Computed values

amorphous oxide of In and Zn in the atomic ratio 1:3, O atom (bonded to 1 In and 3 Zn; 3.30 Å from the defect) at an O vacancy (charge 0; the missing O was bonded to 1 In and 3 Zn; nearest metals Zn at 1.7 Å, In at 1.9 Å, Zn at 2.1 Å, Zn at 2.4 Å and Zn at 3.2 Å)
functional: r2SCAN
remark: not checked against measurements; a learned potential made the glass; it may ionize in a larger cell; with the core hole its sign may differ
initial-state contribution to the O 1s binding energy shift from the average over O atoms in the defect-free film: -0.05 eV
initial-state chemical shift of the O 1s XPS binding energy from the same atom's defect-free value: -0.21 eV

BH<sub>2</sub>N(C(CH<sub>3</sub>)(NCH<sub>3</sub>))(CH<sub>3</sub>)* on Co(0001)
functional: rev-vdW-DF2
C–C bond distance in the adsorbate: 1.50 Å